compound	symmetry	method	mean electron mass [electron masses]
cubic NaTl2AsF6	Fm-3m	DFT-r2SCAN	1.10
rhombohedral FrRb2Au3Sb2	R-3m	r2SCAN+rVV10	0.30
CaC4O4	I41/amd	DFT-r2SCAN	2.50
orthorhombic BaSr2WN4	Pbca	DFT-r2SCAN	1.50
monoclinic BiCl	C2/m	r2SCAN+rVV10	0.25
cubic Sr2AlSbO6	Fm-3m	DFT-r2SCAN	0.34
monoclinic Bi2MgVO6	P21/c	r2SCAN+U	3.10
rhombohedral KGaAl2Br8	R-3	r2SCAN+rVV10	0.53
monoclinic CsK2NpO4	C2/m	DFT-r2SCAN	1.20
cubic NbV2Al	Fm-3m	DFT-r2SCAN	0.50
hexagonal YbMnO3	P63cm	r2SCAN+U	27.00
Ge2V2O7	C2/c	r2SCAN+U	8.50
Cs2Sr2AsP	P4mm	r2SCAN+rVV10	0.29
monoclinic K2CaThS4	P2/m	r2SCAN+rVV10	0.85
triclinic C4H6N2O7SSr	P-1	r2SCAN+rVV10	37.00
rhombohedral RaGa2Br6	R3	r2SCAN+rVV10	1.30
triclinic C13H11FO4	P-1	r2SCAN+rVV10	9.90
orthorhombic EuCoO3	-	r2SCAN+U	6.30
Tl2CdF8	C2/m	DFT-r2SCAN	0.45
orthorhombic LaTmO3	Pnma	DFT-r2SCAN	3.00
Rb2PoCl6	Fm-3m	r2SCAN+rVV10	0.60
orthorhombic LiTlNpS3	Cmcm	DFT-r2SCAN	3.40
monoclinic Pb2CrF7	P21/c	r2SCAN+U	3.60
hexagonal AgCd3Hf3F20	P63/m	DFT-r2SCAN	1.10